compound & symmetry & system & functional & remark & result \\
\hline
Ti5GeSb2 & C2/c & Si substituting for Ge, 1 in 4 & HSE06 hybrid DFT & - & DOS within ~0.4 eV of E$_F$ 0.554 states/eV per atom \\
B20 AlPt & - & Ta$_{\mathrm{Pt}}$ center, 1/32 substitution & DFT (PBEsol) & - & DOS within ~0.4 eV of E$_F$ 0.241 states/eV per atom \\
NaCl-type ScAs (001) & - & 13.5 Å thick film & r2SCAN+SOC & - & work function 4.33 eV \\
SnY$_2$N (11$\bar{2}$0) & R$\bar{3}$m, No. 166 & 7.0 Å thick film & mBEEF & - & DOS within ~0.2 eV of E$_F$ 0.492 states/eV per atom \\
Al$_5$PtRh$_4$ & P4/mmm, No. 123 & V$_{\mathrm{Rh}}$[0] center (site 1 of 2), 40-atom supercell, referenced to the pure elements & r2SCAN meta-GGA & - & formation enthalpy 2.33 eV \\
PdCo & - & thin film exposing the (0001) face, film thickness ~8 Å, {111}-oriented with respect to the parent cubic axes, Ru in place of the outermost Pd & r2SCAN meta-GGA & doubtful & work function 5.31 eV \\
Pd6AlSn2 & P-62m & (10-10) surface, 6.1 Å film & HSE06 hybrid DFT & doubtful & work function 4.68 eV \\
TaTi7Si7Ge & Pm & neutral Si vacancy (site 3 of 7), 32-atom cell & optB88-vdW & - & DOS within ~0.4 eV of E$_F$ 0.648 states/eV per atom \\
antiperovskite SnCa$_3$O & - & Si$_{\mathrm{Sn}}$ center, 1/8 substitution & r2SCAN meta-GGA & - & a-axis length 4.804 Å; average nearest-neighbor distance at the 12-coordinate dopant site 3.363 Å; relative variation of the volume per atom -0.921 % \\
IrYLa$_2$O$_7$ & Ama2, No. 40 & - & DFT (PBEsol) & - & heat of formation -2.71 eV atom⁻¹ \\
Y$_3$MgC & Pm$\bar{3}$m, No. 221 & V$_{\mathrm{Mg}}$[0] center, 40-atom host supercell & DFT (PBEsol) & - & DOS within ~0.4 eV of E$_F$ 0.976 states/eV per atom \\
PdTa$_5$ & Cmmm, No. 65 & - & DFT (PBEsol) & - & V/N 17.1 A^3/atom \\
Sn$_2$Ge$_3$Si & Cm, No. 8 & - & PET-MAD-S 1.6 (machine-learned potential) & - & modulus of rigidity (Hill average) 32.45 GPa; Young's modulus (Voigt–Reuss–Hill average) 81.77 GPa; Poisson's ratio (Voigt–Reuss–Hill average) 0.260; longitudinal acoustic velocity (polycrystalline average) 4.419 km/s; polycrystalline transverse sound velocity 2.517 km/s; Debye temperature from elastic constants 280.7 K \\
Al$_3$CuSc$_2$YGe$_2$ & Amm2, No. 38 & - & PET-MAD-S 1.6 (machine-learned potential) & - & bulk modulus 89 GPa \\
PdZr$_2$Sb$_3$ & P$\bar{4}$m2, No. 115 & - & PET-OMat-S (machine-learned potential) & - & V/N 22.7 A^3/atom \\
Ru$_6$WV & P$\bar{6}$m2, No. 187 & W$_{\mathrm{Ru}}$[0] center (site 2 of 2), 24-atom host supercell & r2SCAN meta-GGA & - & average nearest-neighbor outward relaxation at the defect site 0.037 Å; maximum change in position of a host atom 0.251 Å \\
CuSbF$_6$ & Fm$\bar{3}$m, No. 225 & Cu$_{\mathrm{Sb}}$[0] center, 32-atom supercell, referenced to the pure elements & r2SCAN meta-GGA & doubtful & formation enthalpy 3.08 eV \\
NiAs-type SnCu & P63/mmc & Ti substituting for Sn, 1 in 16 & BEEF-vdW & - & DOS within ~0.4 eV of E$_F$ 0.469 states/eV per atom \\
TiZrO$_4$ (100) & P$\bar{4}$2$_1$m, No. 113 & 11.8 Å thick film & DFT (PBEsol) & - & E$_{surf}$ 0.96 J/m^2 \\
chalcopyrite BeCN$_2$ & - & - & r2SCAN meta-GGA & - & V/N 6.1 A^3/atom \\
Sb4As2TeS3 & Cm & - & HSE06+D3(BJ) & doubtful: it includes the strain energy of another functional's geometry & heat of formation -0.19 eV atom⁻¹ \\
Mn6InGa3Al2 & Cm & - & MACE-MPA-0 (machine-learned potential) & doubtful: it relaxed to a cell whose proportions differ from the given one's by over 8% & polycrystalline transverse sound velocity 2.817 km/s; Debye temperature from elastic constants 387.0 K \\
TiSbSe$_4$ & - & two-dimensional structure & vdW-DF3-opt1 & - & work function 5.70 eV \\
Ga$_6$In$_3$As$_8$Te & Cm, No. 8 & intermediate pair & DFT-LDA & - & computed energy gap between occupied and unoccupied states 0.000 eV \\